Relaxed structures from a DFT study of interstitial O near the interface of amorphous Al2O3 on amorphous In3GaZn2O8

They can include metastable forms and reference structures, such as a clean host or a free molecule. Learned potentials proposed many of the starting structures, and made any amorphous part.

A periodic cell (Al52Ga10In30O159Zn20, charge -1, net moment 1 μB), relaxed in r2SCAN:
271
Lattice="11 0 0 0 11 0 0 0 26.1985" pbc="T T T"
O 0.87 4.904 0.01
O 1.503 1.706 0.083
O 0.22 10.264 0.246
O 7.448 9.437 0.325
In 8.36 3.376 0.395
O 5.471 7.025 0.408
Zn 3.313 0.393 0.591
In 2.508 3.631 0.634
Zn 6.677 0.127 0.827
Ga 5.701 5.195 1.011
O 9.159 5.167 0.971
In 3.446 7.402 1.145
O 1.331 8.018 1.072
In 9.371 9.289 1.132
O 6.08 3.211 1.154
In 10.894 6.429 1.166
O 3.818 5.143 1.411
Zn 0.133 2.221 1.574
O 3.294 9.683 1.715
O 9.27 2.189 1.801
O 3.446 1.913 1.881
Zn 1.345 9.821 2.058
O 9.378 7.537 2.433
O 1.359 3.424 2.526
O 5.863 0.066 2.551
O 0.9 0.677 2.748
O 6.498 5.687 2.712
Zn 8.438 5.707 2.68
O 8.852 10.547 2.707
In 5.36 2.104 2.787
O 3.978 7.243 3.158
Ga 2.321 1.746 3.435
Zn 4.101 5.155 3.404
O 0.594 6.495 3.463
In 4.288 9.578 3.542
Zn 8.903 2.718 3.579
Ga 10.335 0.066 3.661
O 0.201 9.376 3.689
O 7.174 1.989 3.96
O 9.445 4.525 3.994
Ga 10.202 7.691 4.107
O 4.7 3.51 4.194
In 0.655 4.442 4.248
Zn 2.318 7.132 4.235
In 7.269 10.694 4.21
O 3.529 0.462 4.288
O 6.104 8.943 4.298
In 6.378 6.897 4.549
O 10.065 1.528 4.7
O 2.645 5.315 4.83
O 1.79 2.592 5.019
O 8.523 7.127 5.033
O 2.956 8.718 5.189
Zn 1.187 9.461 5.385
In 6.309 2.895 5.629
O 8.871 10.174 5.625
O 6.841 5 5.678
O 10.861 8.038 5.898
O 6.35 0.53 6.014
Zn 4.285 0.551 6.036
In 8.956 5.024 6.036
In 3.103 3.899 6.206
O 0.104 4.843 6.264
O 5.16 6.933 6.288
In 9.151 1.067 6.523
Zn 1.176 1.57 6.554
O 4.518 2.42 6.643
O 8.148 2.98 6.771
In 8.885 8.395 6.841
O 1.233 10.63 6.868
Zn 0.413 6.54 7.065
In 3.889 8.282 7.092
Zn 5.853 5.475 7.318
O 4.293 10.325 7.608
O 10.645 1.84 7.653
O 9.379 6.426 7.67
O 2.108 2.86 7.785
O 1.794 7.759 7.877
O 7.177 8.752 8.001
In 6.416 10.764 8
O 4.162 4.744 8.105
Ga 0.944 9.47 8.225
O 8.329 0.556 8.408
In 3.989 2.572 8.717
O 10.184 9.179 8.804
O 5.939 1.722 8.919
In 7.772 2.784 8.861
O 6.832 4.829 8.925
In 0.394 3.027 9.131
O 4.364 8.054 9.236
Zn 8.643 5.602 9.251
O 9.453 3.854 9.707
Zn 2.312 7.502 9.803
In 6.56 8.176 9.912
O 1.808 9.672 9.858
In 3.941 10.123 9.857
O 3.257 1.095 10.021
In 9.31 0.08 10.146
In 4.843 5.208 10.059
O 6.055 10.22 10.214
Ga 10.171 8.057 10.337
O 1.859 3.745 10.417
O 8.515 7.211 10.409
O 10.853 1.383 10.483
O 0.55 6.917 10.616
Zn 1.499 0.457 10.686
O 4.652 3.259 10.741
Zn 5.969 1.611 10.9
O 7.966 1.66 10.881
O 3.221 6.321 11.068
O 6.025 6.508 11.157
O 9.874 9.522 11.519
Ga 3.026 2.759 11.586
In 9.26 2.941 11.831
In 1.449 5.325 11.836
O 3.737 9.539 12.019
Zn 7.889 6.393 12.129
In 4.494 7.488 12.305
O 2.135 1.297 12.352
O 10.852 4.029 12.398
O 7.957 4.531 12.564
O 5.308 1.234 12.662
O 6.263 8.567 12.671
Zn 5.542 10.349 12.752
O 2.911 4.098 12.864
O 10.036 1.415 13.308
Ga 9.942 8.968 13.291
O 8.725 7.565 13.492
Ga 0.852 1.444 13.612
O 0.649 8.396 13.733
In 2.477 9.489 13.662
O 0.919 5.683 14.007
O 3.415 7.531 14.028
Ga 5.902 2.079 14.146
Al 10.965 4.243 14.116
O 5.676 3.927 14.24
Al 7.539 4.234 14.249
O 7.708 2.434 14.433
Zn 3.838 4.559 14.373
In 7.148 8.512 14.566
O 6.363 10.454 14.64
O 1.319 10.961 14.605
O 0.933 2.909 14.725
O 9.43 9.928 14.812
Al 0.774 7.103 14.944
O 9.45 4.514 14.978
In 9.152 1.095 15.19
O 7.295 5.737 15.311
O 3.059 9.39 15.743
O 10.223 7.266 15.847
O 5.254 1.582 15.854
Al 8.99 5.979 15.909
Al 3.64 7.646 15.879
O 5.619 7.694 15.938
O 4.058 5.791 15.951
O 1.92 6.897 16.24
Al 6.148 0.073 16.252
O 3.005 3.577 16.279
Al 9.769 8.966 16.299
Al 1.824 10.543 16.303
Al 5.797 5.876 16.369
Al 1.237 2.676 16.468
O 8.08 8.481 16.614
O 7.845 0.404 16.736
O 10.413 2.075 16.697
Al 4.583 2.92 16.84
Al 2.384 5.231 16.769
O 2.089 1.192 16.851
O 0.28 9.721 16.969
O 0.659 4.321 17.094
O 5.796 4.193 17.151
O 5.479 9.861 17.349
Al 9.807 3.594 17.419
O 8.915 5.171 17.485
Al 6.526 8.296 17.471
O 8.078 2.885 17.81
O 6.643 6.41 17.945
O 3.849 7.77 17.929
Al 7.306 4.469 18.069
O 2.554 10.307 18.194
Al 7.945 1.218 18.297
O 4.274 2.107 18.332
Al 4.072 9.455 18.345
O 2.527 5.337 18.538
Al 2.638 1.229 18.644
Al 0.835 9.606 18.702
O 1.421 2.553 18.854
O 6.497 0.606 19.072
Al 1.08 4.361 19.144
Al 2.787 6.982 19.11
O 10.191 3.502 19.227
O 6.803 8.548 19.219
O 1.395 8.042 19.328
O 10.157 9.044 19.303
O 9.315 0.845 19.362
Al 10.863 1.835 19.534
O 0.012 5.755 19.521
O 0.728 0.154 19.643
Al 7.194 6.834 19.679
Al 5.154 1.58 19.813
O 7.528 4.735 19.826
Al 9.399 5.056 20.031
Al 10.678 7.435 20.008
O 8.899 6.832 20.119
O 4.48 9.568 20.076
O 3.461 1.034 20.27
Al 6.314 9.943 20.283
Al 9.445 10.304 20.281
O 3.453 6.675 20.722
O 5.947 2.855 20.849
O 5.921 6.332 20.827
O 1.706 4.228 20.988
O 7.93 10.129 21.072
Al 6.096 4.603 21.232
O 5.648 0.424 21.301
O 0.251 1.912 21.314
Al 3.893 10.711 21.413
Al 0.784 0.245 21.464
Al 2.898 5.327 21.704
O 0.201 7.33 21.722
Al 4.841 7.466 21.744
O 9.702 4.676 21.757
O 10.375 10.293 21.786
O 6.075 8.759 21.934
O 2.195 10.419 21.956
Al 6.416 1.733 22.215
Al 1.27 2.979 22.215
O 4.271 4.363 22.238
Al 0.119 5.626 22.587
Al 7.51 9.444 22.648
O 8.113 2.104 22.72
O 7.084 4.744 22.723
Al 1.639 7.857 22.71
O 3.404 8.305 22.675
Al 8.614 3.846 22.891
O 1.905 6.094 22.933
O 2.607 2.112 23.013
O 4.161 10.977 23.212
O 0.536 3.966 23.407
O 8.952 8.78 23.444
Al 3.986 3.108 23.501
O 5.106 6.642 23.467
Al 10.396 9.958 23.532
Al 2.46 0.246 23.642
O 5.563 2.318 23.645
O 6.97 10.897 23.628
O 0.689 0.443 23.691
O 0.723 8.777 23.97
Al 6.458 5.692 24.106
O 10.266 6.029 24.083
Al 8.181 1.093 24.235
Al 4.137 7.914 24.236
Al 5.342 10.759 24.43
Al 9.235 7.352 24.514
O 8.995 3.898 24.579
O 9.537 0.128 24.654
O 7.492 7.007 24.756
O 5.374 9.04 24.841
Al 10.738 4.308 24.95
O 2.571 10.411 25.234
O 3.915 3.277 25.262
O 2.851 7.73 25.345
Al 0.152 0.817 25.385
O 6.263 4.556 25.421
O 7.382 1.769 25.633
O 10.568 2.524 25.623
Al 5.654 2.661 25.569
Al 1.473 8.969 25.638
Al 6.557 8.13 25.823
O 5.117 0.772 25.867
O 9.946 7.84 25.996

A periodic cell (Al52Ga10In30O159Zn20, charge -2), relaxed in r2SCAN:
271
Lattice="11 0 0 0 11 0 0 0 26.1985" pbc="T T T"
In 8.368 3.633 0.273
O 7.405 9.469 0.292
In 2.789 3.55 0.413
O 5.446 7.151 0.36
Zn 3.476 0.407 0.752
Ga 5.743 5.307 0.992
O 9.392 5.298 0.993
O 1.29 7.755 1.05
O 6.027 3.252 1.09
In 3.442 7.489 1.07
In 9.176 9.046 1.228
O 10.294 10.784 1.153
Zn 6.748 10.958 1.263
O 3.861 5.185 1.363
In 0.318 5.93 1.393
Zn 0.09 2.645 1.664
O 3.197 9.732 1.717
O 9.191 2.446 1.768
Zn 1.206 9.852 1.805
O 3.354 2.115 2.017
O 1.097 4.133 2.358
O 0.899 1.017 2.569
O 9.149 7.582 2.607
O 5.535 0.175 2.722
O 6.535 5.733 2.689
Zn 8.486 5.727 2.658
O 8.346 10.573 2.706
In 5.346 2.295 2.793
Ga 10.113 0.256 3.053
O 3.836 7.296 3.117
Zn 3.96 5.225 3.361
Ga 2.313 1.662 3.534
O 0.06 9.587 3.55
Zn 8.782 2.805 3.591
O 0.475 6.635 3.604
In 4.147 9.554 3.591
O 7.069 2.064 3.992
O 9.388 4.577 4.063
O 4.643 3.647 4.248
Ga 10.104 7.859 4.169
Zn 2.214 7.217 4.273
O 5.982 8.924 4.298
In 0.582 4.546 4.356
In 7.109 10.7 4.361
O 3.222 0.335 4.458
O 9.901 1.42 4.484
In 6.391 6.907 4.566
O 1.718 2.708 4.943
O 2.581 5.407 4.868
O 8.474 7.177 5.17
O 2.844 8.757 5.244
Zn 1.097 9.691 5.229
In 6.252 2.934 5.686
O 6.802 5.032 5.713
O 8.627 10.169 5.81
O 10.816 8.221 5.922
Zn 4.178 0.548 6.104
O 6.19 0.567 6.054
In 8.906 5.079 6.096
In 3.109 3.978 6.193
O 0.056 4.917 6.35
O 5.146 6.985 6.317
In 9.19 1.072 6.431
Zn 1.196 1.633 6.526
O 4.438 2.434 6.63
O 8.118 2.979 6.743
O 1.156 10.704 6.851
Zn 0.366 6.656 7.04
In 8.826 8.428 6.96
In 3.841 8.296 7.123
Zn 5.841 5.541 7.355
O 10.611 2.019 7.501
O 9.368 6.479 7.739
O 4.255 10.325 7.659
O 2.094 2.909 7.755
O 1.771 7.789 7.892
In 6.414 10.788 8.023
O 4.154 4.766 8.108
O 7.148 8.789 8.177
Ga 0.916 9.497 8.179
O 8.348 0.608 8.379
In 3.967 2.596 8.715
In 7.788 2.774 8.843
O 10.167 9.195 8.829
O 5.929 1.753 8.897
O 6.827 4.831 8.928
In 0.37 3.066 9.088
Zn 8.617 5.615 9.293
O 4.335 8.076 9.303
O 9.439 3.864 9.717
Zn 2.303 7.511 9.823
O 1.765 9.704 9.829
In 3.896 10.146 9.871
O 3.213 1.129 10.02
In 9.277 0.058 10.131
In 4.851 5.197 10.073
In 6.552 8.253 10.1
O 6.001 10.323 10.275
O 10.81 1.395 10.398
O 1.838 3.727 10.408
Ga 10.176 8.054 10.356
O 8.518 7.211 10.466
O 0.556 6.918 10.643
Zn 1.442 0.465 10.674
O 4.643 3.247 10.733
Zn 5.963 1.597 10.903
O 7.958 1.64 10.886
O 3.212 6.286 11.066
O 6.033 6.463 11.204
O 9.865 9.524 11.532
Ga 3.011 2.713 11.567
In 9.288 2.889 11.836
In 1.45 5.287 11.855
O 3.713 9.516 12.009
Zn 7.919 6.314 12.15
O 2.091 1.265 12.338
In 4.485 7.463 12.292
O 10.87 3.972 12.437
O 7.983 4.467 12.59
O 6.273 8.601 12.577
O 5.272 1.248 12.685
Zn 5.509 10.365 12.722
O 2.91 4.038 12.862
O 10.04 1.382 13.334
Ga 9.932 8.947 13.299
O 8.702 7.544 13.49
In 2.458 9.44 13.645
Ga 0.859 1.41 13.651
O 0.63 8.342 13.72
O 0.925 5.633 14.014
O 3.419 7.491 13.999
Ga 5.881 2.034 14.202
O 5.693 3.878 14.239
Al 10.99 4.18 14.165
Al 7.548 4.162 14.273
Zn 3.85 4.447 14.381
O 7.697 2.365 14.474
In 7.13 8.495 14.535
O 6.344 10.432 14.621
O 1.314 10.901 14.595
O 0.968 2.855 14.776
O 9.419 9.892 14.822
Al 0.768 7.058 14.942
O 9.461 4.451 15.016
In 9.159 1.053 15.234
O 7.292 5.649 15.336
O 3.099 9.354 15.693
O 10.223 7.207 15.844
Al 3.663 7.605 15.848
O 5.242 1.538 15.928
O 4.064 5.734 15.902
Al 8.978 5.931 15.934
O 5.645 7.631 15.894
Al 6.15 0.028 16.249
O 1.947 6.872 16.203
O 3.026 3.506 16.326
Al 9.781 8.913 16.301
Al 1.85 10.475 16.286
Al 5.785 5.796 16.379
Al 1.266 2.624 16.557
O 8.091 8.406 16.585
O 10.418 2.036 16.709
Al 2.392 5.19 16.713
O 7.824 0.346 16.775
O 2.094 1.103 16.86
O 0.308 9.651 16.932
Al 4.534 2.808 16.996
O 0.665 4.327 17.03
O 5.735 4.127 17.234
O 5.519 9.804 17.328
Al 9.785 3.558 17.387
O 8.884 5.123 17.502
Al 6.543 8.24 17.45
O 8.046 2.827 17.77
O 3.918 7.723 17.854
O 6.627 6.36 17.952
Al 7.283 4.395 18.103
O 2.602 10.193 18.16
Al 7.886 1.183 18.337
Al 4.128 9.395 18.328
O 4.184 1.954 18.487
O 2.59 5.312 18.466
Al 2.509 1.07 18.72
O 1.432 2.577 18.713
Al 0.884 9.554 18.677
Al 2.843 6.951 19.028
Al 1.144 4.366 19.071
O 1.387 7.921 19.144
O 6.448 0.583 19.18
O 10.172 3.459 19.178
O 6.861 8.533 19.191
O 9.332 0.836 19.3
O 10.196 9.049 19.272
O 0.829 0.224 19.436
O 0.029 5.694 19.431
Al 10.876 1.828 19.461
Al 7.229 6.83 19.652
O 7.548 4.605 19.859
Al 10.692 7.381 19.876
Al 5.012 1.436 20.01
Al 9.439 4.993 19.995
O 8.929 6.767 19.999
O 4.545 9.487 20.04
Al 9.472 10.325 20.231
Al 6.329 9.92 20.285
O 3.262 0.841 20.472
O 3.579 6.73 20.628
O 1.881 4.275 20.851
O 6.058 6.287 20.863
O 5.927 2.736 20.968
O 7.949 10.243 21.027
O 0.451 1.927 21.168
Al 6.204 4.537 21.27
Al 1.044 0.214 21.359
O 5.525 0.276 21.439
O 2.006 9.71 21.351
Al 3.736 10.306 21.542
Al 2.988 5.412 21.628
O 0.194 7.345 21.56
O 10.45 10.473 21.639
O 9.79 4.666 21.712
Al 5.007 7.449 21.72
O 6.257 8.716 21.895
Al 1.387 3.069 22.048
Al 6.519 1.557 22.239
O 4.441 4.501 22.16
Al 1.705 8.125 22.28
O 3.663 8.46 22.515
Al 0.155 5.778 22.596
Al 7.618 9.531 22.608
O 8.18 2.15 22.68
O 7.177 4.732 22.836
O 1.99 6.303 22.764
Al 8.768 3.884 22.918
O 2.774 2.446 22.971
O 1.068 0.402 23.229
O 0.679 4.04 23.293
O 9.1 8.986 23.334
Al 10.638 10.105 23.349
Al 4.243 3.279 23.433
O 3.828 10.922 23.402
O 5.187 6.704 23.524
O 7.066 10.994 23.584
O 5.538 2.055 23.663
O 0.797 8.759 23.722
O 10.107 6.15 23.924
Al 2.515 0.956 23.987
Al 6.632 5.85 24.14
Al 8.37 1.201 24.217
Al 4.14 8.02 24.153
Al 5.347 10.943 24.349
Al 9.349 7.587 24.409
O 9.809 0.248 24.549
O 9.375 3.593 24.548
O 7.581 7.287 24.683
O 5.342 9.189 24.751
Al 0.106 3.777 24.926
O 4.383 3.652 25.148
O 2.84 7.892 25.267
O 7.499 1.941 25.527
Al 1.107 8.518 25.495
O 2.72 1.567 25.602
Al 5.758 2.485 25.617
O 6.765 4.894 25.616
Al 6.49 8.257 25.712
O 10.24 8.23 25.782
Al 10.996 0.495 25.891
O 0.184 2.248 25.905
O 1.17 4.752 25.948
O 1.282 10.267 25.891
O 5.294 0.711 25.983

A periodic cell (Al52Ga10In30O159Zn20, charge -2), relaxed in r2SCAN:
271
Lattice="11 0 0 0 11 0 0 0 26.1985" pbc="T T T"
O 1.735 1.536 0.034
O 0.236 10.243 0.232
O 7.523 9.396 0.308
In 8.488 3.267 0.353
O 5.463 6.994 0.378
Zn 3.261 0.329 0.498
In 2.548 3.52 0.586
Zn 6.665 0.076 0.795
Ga 5.712 5.134 0.997
O 9.207 5.112 0.973
O 6.105 3.164 1.137
In 9.456 9.268 1.096
In 10.964 6.302 1.208
In 3.462 7.354 1.22
O 1.346 7.939 1.225
Zn 0.191 2.182 1.442
O 3.836 5.072 1.423
O 9.323 2.116 1.84
O 3.341 9.619 1.756
O 3.502 1.899 1.935
Zn 1.396 9.83 2.024
O 9.428 7.501 2.352
O 5.899 0.033 2.548
O 1.355 3.387 2.51
O 0.929 0.658 2.714
O 6.526 5.665 2.679
Zn 8.45 5.672 2.651
O 8.867 10.479 2.708
In 5.402 2.083 2.776
O 4.042 7.15 3.223
Ga 2.337 1.733 3.414
Zn 4.07 5.061 3.391
O 0.591 6.446 3.5
Ga 10.358 0.081 3.587
Zn 8.929 2.691 3.578
In 4.303 9.584 3.571
O 0.202 9.368 3.676
O 7.2 1.96 3.971
O 9.448 4.499 3.991
Ga 10.207 7.685 4.065
O 4.725 3.47 4.23
Zn 2.334 7.086 4.247
In 7.289 10.666 4.201
O 3.498 0.42 4.328
In 0.651 4.382 4.25
O 6.106 8.925 4.329
In 6.322 6.86 4.502
O 10.091 1.486 4.709
O 2.634 5.264 4.835
O 1.797 2.558 5.017
O 8.517 7.111 4.971
O 2.95 8.677 5.195
Zn 1.183 9.447 5.36
In 6.324 2.862 5.636
O 6.837 4.979 5.674
O 8.834 10.153 5.659
O 10.848 8.024 5.884
Zn 4.284 0.535 6.049
O 6.344 0.515 6.013
In 8.949 5.019 6.01
In 3.124 3.852 6.191
O 0.09 4.808 6.275
O 5.172 6.92 6.299
In 9.162 1.044 6.522
Zn 1.184 1.532 6.546
O 4.535 2.394 6.672
O 8.166 2.962 6.775
In 8.855 8.36 6.796
O 1.265 10.595 6.861
Zn 0.407 6.524 7.034
In 3.886 8.263 7.091
Zn 5.857 5.455 7.314
O 9.357 6.419 7.648
O 4.298 10.304 7.622
O 10.667 1.761 7.682
O 2.111 2.838 7.782
O 1.782 7.736 7.883
O 7.18 8.741 8.005
In 6.421 10.753 7.995
O 4.168 4.73 8.117
Ga 0.942 9.452 8.221
O 8.324 0.556 8.411
In 3.99 2.568 8.732
O 10.188 9.187 8.826
O 5.941 1.711 8.936
In 7.777 2.773 8.861
O 6.838 4.817 8.931
In 0.404 3.014 9.116
Zn 8.65 5.595 9.241
O 4.359 8.036 9.24
O 9.468 3.848 9.697
Zn 2.314 7.489 9.803
In 6.562 8.165 9.905
O 1.811 9.67 9.855
In 3.942 10.116 9.852
O 3.26 1.093 10.039
In 9.332 0.073 10.129
In 4.852 5.206 10.061
O 6.054 10.203 10.223
Ga 10.177 8.058 10.349
O 1.861 3.736 10.42
O 8.525 7.201 10.411
O 10.857 1.39 10.505
O 0.556 6.917 10.633
Zn 1.501 0.451 10.695
O 4.656 3.26 10.754
Zn 5.981 1.615 10.909
O 7.979 1.655 10.884
O 3.226 6.313 11.076
O 6.03 6.51 11.162
O 9.875 9.524 11.531
Ga 3.028 2.752 11.592
In 9.28 2.936 11.825
In 1.455 5.319 11.841
O 3.739 9.543 12.018
Zn 7.897 6.394 12.133
In 4.495 7.492 12.306
O 2.132 1.296 12.366
O 10.86 4.031 12.41
O 7.962 4.528 12.553
O 5.311 1.237 12.666
O 6.26 8.567 12.688
Zn 5.549 10.351 12.745
O 2.908 4.088 12.876
O 10.04 1.428 13.329
Ga 9.943 8.976 13.302
O 8.727 7.571 13.5
Ga 0.857 1.456 13.635
O 0.649 8.403 13.739
In 2.477 9.499 13.66
O 0.926 5.689 14.018
O 3.414 7.539 14.026
Ga 5.9 2.093 14.148
Al 10.97 4.25 14.129
O 5.676 3.94 14.224
Al 7.542 4.246 14.241
O 7.703 2.447 14.448
Zn 3.834 4.564 14.384
In 7.152 8.526 14.577
O 6.381 10.476 14.638
O 1.317 10.963 14.612
O 0.935 2.92 14.75
O 9.43 9.936 14.825
O 9.441 4.536 14.959
Al 0.776 7.112 14.95
In 9.146 1.105 15.204
O 7.285 5.755 15.301
O 3.072 9.409 15.731
O 5.246 1.597 15.854
Al 8.982 5.992 15.899
O 10.223 7.274 15.853
Al 3.646 7.669 15.877
O 5.618 7.717 15.939
O 4.058 5.812 15.951
Al 6.149 0.091 16.25
O 1.928 6.926 16.243
O 3.004 3.599 16.301
Al 9.776 8.976 16.315
Al 1.833 10.549 16.31
Al 5.795 5.897 16.37
Al 1.231 2.699 16.505
O 8.083 8.492 16.624
O 10.395 2.103 16.702
O 7.837 0.425 16.756
Al 2.392 5.262 16.782
O 2.071 1.2 16.858
Al 4.573 2.924 16.857
O 0.285 9.736 16.978
O 5.782 4.209 17.15
O 0.658 4.36 17.091
O 5.488 9.884 17.348
Al 9.775 3.599 17.439
O 8.883 5.17 17.464
Al 6.525 8.316 17.484
O 8.05 2.893 17.843
O 6.625 6.436 17.945
O 3.868 7.796 17.95
Al 7.282 4.484 18.076
O 2.571 10.308 18.179
Al 7.936 1.223 18.327
O 4.265 2.096 18.339
Al 4.096 9.482 18.366
O 2.532 5.386 18.554
Al 2.592 1.222 18.665
Al 0.848 9.644 18.72
O 1.413 2.6 18.822
O 6.5 0.609 19.124
Al 1.043 4.415 19.104
Al 2.795 7.031 19.136
O 10.178 3.519 19.229
O 6.798 8.574 19.232
O 1.383 8.06 19.307
O 10.164 9.088 19.31
O 9.328 0.858 19.367
O 10.943 5.8 19.409
Al 10.874 1.854 19.549
O 0.799 0.216 19.631
Al 7.168 6.854 19.697
Al 5.137 1.593 19.83
O 7.504 4.791 19.818
Al 9.371 5.096 20.017
Al 10.662 7.456 19.976
O 8.876 6.878 20.131
O 4.5 9.621 20.088
O 3.434 1.052 20.277
Al 6.315 9.96 20.322
Al 9.456 10.336 20.304
O 5.969 2.875 20.823
O 5.884 6.371 20.841
O 3.39 6.791 20.807
O 1.625 4.33 20.923
O 7.943 10.145 21.104
O 0.253 1.918 21.313
Al 6.055 4.635 21.254
O 5.623 0.452 21.36
Al 3.87 10.761 21.42
Al 0.886 0.283 21.535
O 9.686 4.69 21.721
Al 2.91 5.306 21.657
O 0.23 7.262 21.666
O 2.19 10.15 21.778
O 10.43 10.333 21.762
Al 4.866 7.468 21.878
O 6.088 8.771 21.968
Al 1.271 3.038 22.144
Al 6.438 1.781 22.199
O 4.358 4.449 22.165
Al 0.122 5.576 22.568
Al 1.695 7.741 22.584
O 8.131 2.102 22.724
O 2.698 2.349 22.729
O 7.096 4.755 22.706
Al 7.543 9.432 22.675
Al 8.629 3.859 22.887
O 1.923 6.009 22.922
O 3.403 8.277 22.894
O 4.022 10.883 23.241
O 0.449 3.908 23.369
O 9.015 8.755 23.43
Al 4.009 3.144 23.451
O 5.174 6.633 23.546
Al 10.448 9.939 23.478
O 0.911 0.329 23.632
O 5.573 2.308 23.623
Al 2.39 10.277 23.647
O 6.981 10.843 23.675
O 0.88 8.799 23.834
Al 6.551 5.671 24.142
O 10.326 6.041 24.052
Al 8.225 1.056 24.225
Al 5.299 10.716 24.4
O 9.651 0.144 24.533
Al 9.317 7.338 24.52
Al 4.109 7.756 24.45
O 8.938 4.022 24.567
O 7.58 7.005 24.818
O 5.345 9 24.892
Al 10.724 4.19 24.951
O 3.962 3.303 25.218
Al 0.31 0.863 25.323
O 2.615 9.926 25.343
O 6.287 4.536 25.428
O 2.753 7.362 25.437
Al 5.675 2.638 25.547
O 7.4 1.718 25.616
O 10.504 2.454 25.637
Al 1.3 8.665 25.709
O 5.105 0.732 25.843
Al 6.572 8.114 25.835
O 10.276 7.885 25.882
O 0.881 4.804 26.191
